DFT results

## Pt₂Zn (Pmma, orthorhombic), (2 0 1) surface plane
DFT (r2SCAN) results
surface energy γ: 1.64 J/m^2

## BeGaAlSiN₄ (Pc, monoclinic), (1 1 0) surface plane
DFT (r2SCAN) results
remark: may be polar
surface energy γ: 2.19 J/m^2

## TlBa₄InTa₂O₁₂ (P4/m, tetragonal), (1 1 0) surface plane
DFT (r2SCAN) results
surface energy γ: 1.24 J/m^2

## La₂Pd₂O₇ (Fd3̄m, cubic), (2 1 1) surface plane
DFT (r2SCAN) results
surface energy γ: 1.35 J/m^2

## Zr3N4 (Fd-3m), (100) surface
DFT (r2SCAN) results
remark: may be polar
surface energy γ: 2.42 J/m^2

## Ta5GaSi3 (Pnma), (121) surface
DFT (r2SCAN) results
surface energy γ: 1.99 J/m^2

## NiAs-type magnesium selenide, (101̄0) surface plane
r2SCAN+rVV10 results
surface energy γ: 0.84 J/m^2

## NaHfPd₆ (P4/mmm, tetragonal), (3 1 0) surface plane
DFT (r2SCAN) results
surface energy γ: 1.44 J/m^2

## La₂SiO (R3̄m, rhombohedral), (101̄1) surface plane
DFT (r2SCAN) results
surface energy γ: 0.26 J/m^2

## Os₄GeSi₃ (R3̄m, rhombohedral), (011̄8) surface plane
DFT (r2SCAN) results
surface energy γ: 1.73 J/m^2

## La3Mg3Ni2Ga (P-62m), (10-10) surface, no spin
DFT-PBEsol results
surface energy γ: 1.01 J/m^2

## Dy₂Ir₃Ga₉ (Cmcm, orthorhombic), (3 1 0) surface plane
RPBE results
surface energy γ: 1.05 J/m^2

## Ti₂GaGe₃ (Pmma, orthorhombic), (1 1 0) surface plane
DFT (r2SCAN) results
surface energy γ: 1.36 J/m^2

## NiCoRh₄O₈ (F4̄3m, cubic), (1 0 0) surface plane
DFT (r2SCAN) results
remark: may be polar
surface energy γ: 1.69 J/m^2

## Nb₁₀ZnAl₄ (P2/m, monoclinic), (0 1 0) surface plane
DFT (r2SCAN) results
surface energy γ: 2.32 J/m^2

## AgBi₃ (Imm2, orthorhombic), (1 4 1) surface plane
r2SCAN+rVV10 results
surface energy γ: 0.48 J/m^2

## Al₃SbP₂ (Cc, monoclinic), (3 3 1̄) surface plane
r2SCAN+rVV10 results
surface energy γ: 0.98 J/m^2

## Co₃NiSi₄ (R3, rhombohedral), (101̄1) surface plane, NM calculation
DFT (r2SCAN) results
surface energy γ: 1.70 J/m^2

## RbAg₇Bi₈F₃₂ (P4/mmm, tetragonal), (1 0 2) surface plane
DFT (r2SCAN) results
surface energy γ: 0.38 J/m^2

## HfTi2Si6 (Cmcm), (001) surface
DFT (r2SCAN) results
surface energy γ: 1.54 J/m^2

## ThBi (P4/nmm), (001) surface
optB86b-vdW results
surface energy γ: 0.60 J/m^2

## LuY9Co8Al6 (Pm), (102) surface
DFT (r2SCAN) results
surface energy γ: 1.14 J/m^2

## Au2SiO3 (P41), (001) surface
DFT (r2SCAN) results
surface energy γ: 0.64 J/m^2

## In₃SbSe₃ (Pnma, orthorhombic), (0 1 1) surface plane
r2SCAN+rVV10 results
surface energy γ: 0.58 J/m^2